formula & space group & system & theory & remark & result & lab value \\
\hline
In$_4$Au$_3$La & #123 & (112) slab & r2SCAN+rVV10 & - & vacuum work function 4.16 eV & - \\
AlCuZr$_4$ & #97 & - & DFT (r2SCAN) & - & average volume per atom 19.9 Å3/atom & - \\
Ni$_8$Mo & #139 & wavelength: 633, thickness: 10 & DFT-PBEsol & - & b* component in CIE L*a*b* color space 2; chroma C* 2; flat-surface solar absorptance 28 %; daylight transmittance at a film thickness of 10 nm 13 %; hyperbolic bandwidth 0.00 eV; reflectivity difference ΔR between polarisations at λ = 633 nm 3 points & - \\
zinc rhodium oxide spinel & - & temperature: 300 & DFT-PBEsol & - & lattice thermal conductivity κ$_l$ parallel to c at T = 300 K from Boltzmann transport calculations with the PBEsol functional 45.16 W m⁻¹ K⁻¹ & - \\
InSe2 & C2/m & - & r2SCAN with independent particles and HSE06's gap, at long wavelengths & - & independent-particle birefringence Δn in the long-wavelength limit 0.461; static refractive index in the independent-particle approximation 3.05 & - \\
CuSc$_3$Ge$_3$ & #12 & (10$\bar{1}$) slab & DFT (r2SCAN) & - & vacuum work function 3.50 eV & - \\
Bi$_2$Ge$_3$Te$_6$ & #160 & - & vdW-DF-cx & - & mass density 7.12 g/cm³; energy above the convex hull of competing phases 30 meV per atom; DOS at E$_F$ 0.14 per eV per atom & density = 7.15 g/cm³ (directly measured density) \\
Fe$_5$Si & #164 & - & DFT (r2SCAN) & - & net spin moment 2.08 μB per atom & - \\
ZnSiAsP & I212121 & (012) surface & DFT (r2SCAN) & - & surface formation energy 0.89 J/m2 & - \\
SnZr$_3$O$_8$ & #42 & - & an optimally tuned hybrid with spin-orbit coupling & - & calculated band gap E$_g$ 5.54 eV & - \\
GaSiTe & #166 & - & hybrid DFT (HSE06) & - & N$_v$*K* for holes (HSE06) 1.4; HSE06 hole effective mass along the lightest direction 0.13 m_e; HSE06 hole effective mass along the heaviest direction 0.66 m_e; minimum same-k energy spacing between the topmost valence band and the next near the valence band maximum in HSE06 0.52 eV; assured HSE06 complexity factor for holes 1.4; assured HSE06 hole DOS effective mass 0.35 m_e & - \\
MgSbO$_3$ & #146 & - & perturbation theory (r2SCAN) & - & ε$_{inf}$ specified in the AMSET settings 4.5 & - \\
HgCu$_2$GeSe$_3$S & #8 & - & DFT (r2SCAN) & - & r2SCAN electron-phonon coupling constant λ at a doping of 0.1 holes per atom 0.29; Allen–Dynes log-average phonon frequency (0.1 holes/atom, r2SCAN) 10.7 meV; superconducting T$_c$ from an anisotropic r2SCAN calculation at a hole concentration of 0.1 per atom 0.0 K; r2SCAN T$_c$ for p-type doping of 0.1 holes per atom 0.0 K & - \\
CuLuTe$_2$ & #156 & - & r2SCANh & - & high-frequency dielectric constant 9.34; wavenumber of the lowest optical phonon at the Γ point 65 1/cm; frequency of the highest optical mode at the Γ point (LO–TO splitting included) 180 1/cm & - \\
ZrSnSe4 & P-3m1 & temperature: 300 & r2SCAN+rVV10 & - & κ$_L$,c(300 K) from DFT (r2SCAN) + phonon BTE 1.32 W m⁻¹ K⁻¹ & - \\
Sr2Ti3O8 & C2/m & - & r2SCANh & without LO-TO splitting & highest phonon wavenumber at q = 0 (without LO–TO splitting) 708 1/cm & - \\
Ga$_2$CdGeAs$_4$ & #121 & - & r2SCAN+rVV10 & - & B$_0$ 69 GPa & - \\
DyK$_3$As$_2$S$_8$ & #15 & - & HSE06+D3 & 4f levels left out & calculated band gap E$_g$ 2.78 eV & - \\
TbCdSn & P63/mmc & (11-28) surface & DFT (r2SCAN) & - & surface formation energy 0.99 J/m2 & - \\
FeVSi$_2$ & #4 & - & r2SCAN, at 300 K with vibrations & - & mean atomic volume at T = 300 K (r²SCAN, lattice vibrations included) 12.40 Å3/atom & - \\
Ga2SbP & P-4m2 & - & HSEsol & - & net spin moment 0.00 μB per atom & - \\
AsPO$_5$ & #19 & - & hybrid DFT (HSE06) & - & calculated band gap E$_g$ 4.54 eV & - \\
silicon monoselenide (SiSe) & #14 & - & hybrid DFT (HSE06) & - & calculated direct gap E$_g$^dir 1.00 eV & - \\
SnZr$_2$N & #194 & (20$\bar{2}$1) slab & DFT (r2SCAN) & - & surface formation energy 1.39 J/m2 & - \\
BaTe$_3$O$_8$ & #15 & - & Boltzmann equation in r2SCAN & - & fraction of the phonon thermal conductivity carried by interband tunneling at 300 K (r2SCAN BTE) 8.54 %; max-to-min anisotropy ratio of the phonon thermal conductivity at 300 K from r²SCAN BTE calculations 2.36; r2SCAN BTE phonon thermal conductivity κ$_{ph}$ in the direction of poorest heat conduction at 300 K 2.11 W m⁻¹ K⁻¹; mean ratio of phonon line width to phonon frequency at 300 K (DFT-BTE, r2SCAN) 1.70 %; average κ$_L$ (r2SCAN, 300 K) 3.27 W m⁻¹ K⁻¹ & - \\
SrCu9Zn2 & I41/amd & wavelength: 633, thickness: 10 & DFT-PBEsol & - & minimum plasma frequency over polarization directions 4.16 eV; ratio of the two largest principal plasma energies (smaller/larger) 0.81; reflectivity at 633 nm 78 %; plasmonic figure of merit −ε′/ε″ at 633 nm 1.81; CIELAB L* 85; CIE a* 6 & - \\
InPd$_5$Se & #123 & - & r2SCAN+rVV10 & - & net spin moment 0.00 μB per atom & - \\
chalcopyrite lithium indium telluride & #122 & - & hybrid DFT (HSE06) & - & calculated band gap E$_g$ 2.32 eV & band gap = 1.5 eV (tetragonal, direct) \\
Zr$_3$ON & #148 & - & DFT (r2SCAN) & - & ρ$_{ph}$(300 K) along the best-conducting direction (r2SCAN, SOC-corrected where applicable) 54.20 μΩ-cm & - \\
RuSn2 & I4/mcm & - & DFT (r2SCAN) & - & net spin moment 0.00 μB per atom & - \\
β-aluminum titanate & - & temperature: 300 & hybrid DFT (HSE06) & - & HSE06 BTE lattice thermal conductivity κ$_L$ in the best-conducting direction at 300 K 12.59 W m⁻¹ K⁻¹; isotropic average of κ$_l$ at 300 K in the absence of isotopic disorder (HSE06 Boltzmann transport calculation) 11.46 W m⁻¹ K⁻¹; four-phonon scattering fraction for heat-carrying phonons at 300 K (BTE, HSE06) 9.7 %; phonon MFP at 50% of cumulative κ$_L$ at 300 K from the HSE06 Boltzmann transport equation 99.4 nm; phononic thermal conductivity κ$_{ph}$ parallel to the crystallographic b axis at 300 K from the BTE at the HSE06 level 12.59 W m⁻¹ K⁻¹; BTE-predicted c-direction phonon thermal conductivity κ$_{ph}$ at 300 K in HSE06 11.34 W m⁻¹ K⁻¹ & thermal conductivity = 2 W/(m K) (tialite, ceramic, sintered at 1500 C, density only 2.9-3.0 g/cm3) \\
lead bromochloride (PbBrCl) & #62 & - & perturbation theory (r2SCAN) & - & ε$_{inf}$ specified in the AMSET settings 5.4 & - \\